the reaction SiF2* → SiF* + F* on Mo(110) precovered with 14.3 Si per nm², 1.12 nm² cell | r²SCAN+rVV10//rev-vdW-DF2 (remark: the same calculation in rev-vdW-DF2 missed its lab check on clean surfaces' barriers; the saddle has no imaginary mode on a rigid slab) | activation barrier from the adsorbed reactant: 0.76 eV | reverse activation barrier from the separately adsorbed products: 0.80 eV | energy of the transition state relative to the gas-phase reactant: -1.36 eV | energy of the transition state less that on the clean surface, both relative to the gas: 1.18 eV